DFT results

the aqueous cleavage of the Ti-O bond of Ti(OSiH3)2(OH)-OSiH3 (a cluster model of a silicate of Ti) by H3PO4, 3 further explicit waters, etchant at 1 mol/L, a path on which the metal first binds the new group by r2SCAN-D4/SMD//B3LYP-D4 (remark: this method missed its lab check; no saddle was found, so a constrained structure stands in for it; includes the metal's uptake of water; the metal may hold too few waters; forms with a further bridge, which can be much lower, were left out) → Gibbs free energy change from the isolated reactants to transition state 3 (titanium–oxygen bond scission) at 25 °C 18.7 kJ mol⁻¹
HBr-mediated In–As bond scission in the InAs model cluster In(OH)2(H2O)-AsH2 in water, 3 further explicit waters, etchant at 1 mol/L, its parts already together, a path on which the metal first binds the new group by PBE0-D3(BJ)/SMD//B3LYP-D4 (remark: this method missed its lab check; in ωB97M-V/SMD it lies below a neighboring minimum, so is no barrier from that side; includes the metal's uptake of water; the metal may hold too few waters) → Gibbs free energy change from the isolated reactants to transition state 3 (indium–arsenic bond scission) at 25 °C -10.1 kJ mol⁻¹
breaking of the silicon-silicon bond in Si(OH)3-SiF3 (a molecular model of silicon) by the OH⁻ ion in water, 3 further explicit waters, etchant at 1 mol/L, associative path by ωB97M-V/SMD//B3LYP-D4 (remark: this method missed its lab check; in ωB97M-V/SMD it lies below a neighboring minimum, so is no barrier from that side) → free energy at 25 °C of the third activated complex (2 hydrogen transfers) with the separated reactants taken as zero -17.8 kJ mol⁻¹
the aqueous cleavage of the B-O bond of B(OH)2-OSi(OH)3 (a cluster model of borosilicate glass) by water, 2 further explicit waters, in pure water, associative path by ωB97M-V/SMD//B3LYP-D4 (remark: this method missed its lab check; in ωB97M-V/SMD it lies below a neighboring minimum, so is no barrier from that side) → Gibbs free energy of TS3 (H transfer) relative to the separated reactants at 25 °C 63.9 kJ mol⁻¹, relative Gibbs free energy of transition state 4 at 25 °C (B–O bond cleavage and H transfer, separated reactants = 0) 64.7 kJ mol⁻¹
the aqueous cleavage of the Ge-O bond of Ge(OGeH3)2(OH)-OGeH3 (a cluster model of GeO2) by HF, 3 further explicit waters, etchant at 1 mol/L, associative path by ωB97M-V/SMD//B3LYP-D4 (remark: this method missed its lab check) → Gibbs free energy change from the isolated reactants to transition state 3 (germanium–oxygen bond scission) at 25 °C 27.1 kJ mol⁻¹, free energy of the product complex with respect to the isolated reactants at 25 °C 22.3 kJ mol⁻¹
two-HF pathway for Si–N cleavage of the silicon nitride model cluster Si(NH2)F2-NHSiH3 in water, 3 further explicit waters, etchant at 1 mol/L, its parts already together, associative path by r2SCAN-D4/SMD//B3LYP-D4 (remark: this method missed its lab check; in ωB97M-V/SMD it lies below a neighboring minimum, so is no barrier from that side) → free energy at 25 °C of the third activated complex (2 hydrogen transfers) with the separated reactants taken as zero -64.5 kJ mol⁻¹
the aqueous cleavage of the Si-N bond of Si(OH)3-NHSiH3 (a cluster model of silicon nitride) by OH⁻, 2 further explicit waters, etchant at 1 mol/L, associative path by ωB97M-V/SMD//B3LYP-D4 (remark: this method missed its lab check; in ωB97M-V/SMD it lies below a neighboring minimum, so is no barrier from that side) → ΔG(TS3, Si–N cleavage + H transfer) vs. separated reactants at 25 °C 24.4 kJ mol⁻¹
the aqueous cleavage of the Si-Si bond of SiF3-Si(SiH3)2GeH3 (a cluster model of SiGe) by F⁻, 3 further explicit waters, etchant at 1 mol/L, associative path by PBE0-D3(BJ)/SMD//B3LYP-D4 (remark: this method missed its lab check; the vibrations don't confirm a saddle) → G(TS3) − G(separated reactants), Si–Si breaks, 25 °C 25.8 kJ mol⁻¹